- intermetallic Y₄AgHg₂In (R3̄m), (112̄0) face, film thickness 12.9 Å: PBEsol electronic density of states near the Fermi level (within about 0.2 eV) 1.051 states/eV per atom
- ordered Sr₀.₅Ca₀.₅Mg₂ (P6₃mc), (101̄0) face, film thickness 16.5 Å: PBEsol electronic density of states near the Fermi level (within about 0.2 eV) 0.796 states/eV per atom
- CrSi (P213), (001) surface, 6.8 Å film: LDA (remark: doubtful) electronic density of states near the Fermi level (within about 0.2 eV) 0.898 states/eV per atom
- titanium tantalum silicide TiTaSi₂ (P6̄m2), (010) face, film thickness 4.4 Å: vdW-DF-cx electronic density of states near the Fermi level (within about 0.2 eV) 0.924 states/eV per atom
- AuCuSn2 (Imm2): LDA electronic density of states near the Fermi level (within about 0.2 eV) 0.310 states/eV per atom
- NbSnS₃Se (Cm), 2D sheet, number of layers: 1: r2SCAN+D3(BJ) electronic density of states near the Fermi level (within about 0.2 eV) 0.172 states/eV per atom
- intermetallic AuGa (Pnma), (001) face, film thickness 12.9 Å: optB88-vdW electronic density of states near the Fermi level (within about 0.2 eV) 0.315 states/eV per atom
- intermetallic NbPt₂ (Immm), (010) face, film thickness 7.9 Å: PBE electronic density of states near the Fermi level (within about 0.2 eV) 0.706 states/eV per atom
- W₃GeSi₅ (Fmm2), (010) face, film thickness 20.5 Å: PBEsol electronic density of states near the Fermi level (within about 0.2 eV) 0.365 states/eV per atom
- Ta₂CS (R3̄m), (112̄0) face, film thickness 11.3 Å: PBE electronic density of states near the Fermi level (within about 0.2 eV) 0.489 states/eV per atom
- titanium monosilicide, (010) surface slab, thickness ≈ 7 Å, Cu substituted for the outermost Si: PBEsol electronic density of states near the Fermi level (within about 0.2 eV) 1.123 states/eV per atom, maximum local spin moment 0.000 μ_B
- TiWCP (R3m), (112̄0) face, film thickness 9.4 Å: PBEsol electronic density of states near the Fermi level (within about 0.2 eV) 0.638 states/eV per atom
- intermetallic Ag₃Au, (111) surface slab, thickness ≈ 9 Å, Al substituted for the outermost Au: PBEsol (remark: doubtful) electronic density of states near the Fermi level (within about 0.2 eV) 0.369 states/eV per atom
- manganese gallium aluminum selenide MnGaAlSe₄ (R3m), 2D sheet, number of layers: 1: vdW-DF-C09 electronic density of states near the Fermi level (within about 0.2 eV) 0.263 states/eV per atom, spin polarization ratio near the Fermi energy 24.09 %, maximum local spin moment 4.226 μ_B
- intermetallic Zr₃Ga₂ (P4/mbm), (100) face, film thickness 7.3 Å: PBEsol electronic density of states near the Fermi level (within about 0.2 eV) 1.423 states/eV per atom
- intermetallic CuAl₄ (C2/m), (001) face, film thickness 5.9 Å: PBE+D3 electronic density of states near the Fermi level (within about 0.2 eV) 0.403 states/eV per atom